DFT results

Crystal & Symmetry & Theory & Remark & Energy relative to the R-3m structure [meV/atom] \\
\hline
ordered Mg$_{0.5}$Cd$_{0.5}$O & #160 & WC & doubtful: it includes the strain energy of another functional's geometry & 86.11 \\
Sr2SeTe & R3m & SG4 & - & 66.17 \\
Y$_2$C & #63 & AM05 & doubtful: it includes the strain energy of another functional's geometry & 89.93 \\
Bi$_2$Te$_3$ & #160 & r2SCAN+rVV10 & doubtful: it includes the strain energy of another functional's geometry & 13.82 \\
AgAlS$_2$ & #160 & HSE & doubtful: it includes the strain energy of another functional's geometry & 33.67 \\
MgHfN$_2$ & #141 & LAK & - & -14.35 \\
1T-ZrSe$_2$ & #164 & rev-vdW-DF2 & - & -11.53 \\
AgAlO$_2$ & #122 & r2SCAN+D4 & - & 99.45 \\
Bi2Se2Te & R3m & r2SCAN+D3(BJ) & - & -42.18 \\
BSe & #42 & LDA & doubtful: it includes the strain energy of another functional's geometry & 19.76 \\